Simulation summary

## gas-phase ion-pair formation e⁻ + Ta(NtBu)Br3 → Ta(NtBu)Br2⁺ + Br⁻ + e⁻
ωB97M-V//ωB97X-D3(BJ) results
remark: not checked against measurements
thermodynamic threshold energy at 0 K: 8.53 eV

## dissociative attachment of an electron to an isolated HfF4(thf) molecule to give HfF3(thf) and an atomic fluorine anion, thf: tetrahydrofuran
PBE0-D3(BJ)//ωB97X-D3(BJ) results
remark: not checked against measurements
thermodynamic threshold energy at 0 K: 3.62 eV

## gas-phase electron-impact dissociative ionization e + ReO2Cl → ReOCl⁺ + O + 2e
PBE0-D3(BJ)//ωB97X-D3(BJ) results
remark: not checked against measurements
thermodynamic threshold energy at 0 K: 15.51 eV

## gas-phase ion-pair formation e⁻ + Ir(OMe) → Ir⁻ + OCH3⁺ (rearranged) + e⁻
CCSD(T)//ωB97X-D3(BJ) results
remark: not checked against measurements
thermodynamic threshold energy at 0 K: 8.39 eV

## gas-phase electron-impact dissociative ionization e + TeO2(OH) → TeO(OH)⁺ + O + 2e
r2SCAN-D4//ωB97X-D3(BJ) results
remark: not checked against measurements
thermodynamic threshold energy at 0 K: 11.45 eV

## the gas-phase dissociative electron attachment e⁻ + Hhfac → CF3C(OH)CC(O)CF3⁻ + H, parent molecule: hexafluoroacetylacetone (enol)
ωB97M-V//ωB97X-D3(BJ) results
remark: not checked against measurements
thermodynamic threshold energy at 0 K: 1.75 eV

## gas-phase ion-pair formation e⁻ + Rh(EtCp)(CO)2 → Rh(EtCp)(CO)⁻ + CO⁺ + e⁻
B2GP-PLYP-D3(BJ)//ωB97X-D3(BJ) results
remark: not checked against measurements
thermodynamic threshold energy at 0 K: 14.95 eV

## dissociative electron capture by gaseous WHF2 to give WHF⁻ and atomic fluorine
r2SCAN-D4//ωB97X-D3(BJ) results
remark: not checked against measurements; a ground state's spin is unsure
thermodynamic threshold energy at 0 K: 4.97 eV

## the gas-phase dissociative ionization e⁻ + ZrCl2(NEt2) → ZrCl(NEt2) + Cl⁺ + 2 e⁻
ωB97M-V//ωB97X-D3(BJ) results
remark: not checked against measurements; a ground state's spin is unsure
thermodynamic threshold energy at 0 K: 18.45 eV

## the gas-phase dissociative ionization e⁻ + ZrCl4(PMe3) → ZrCl3(PMe3) + Cl⁺ + 2 e⁻
ωB97M-V//ωB97X-D3(BJ) results
remark: not checked against measurements
thermodynamic threshold energy at 0 K: 17.63 eV

## gas-phase dissociative electron attachment e⁻ + SnMe3(vinyl) → SnMe3⁻ + C2H3
B2GP-PLYP-D3(BJ)//ωB97X-D3(BJ) results
remark: not checked against measurements
thermodynamic threshold energy at 0 K: 1.76 eV

## gas-phase electron-impact dissociative ionization e + SiOCl(OH) → SiCl(OH)⁺ + O + 2e
B2GP-PLYP-D3(BJ)//ωB97X-D3(BJ) results
remark: not checked against measurements
thermodynamic threshold energy at 0 K: 14.85 eV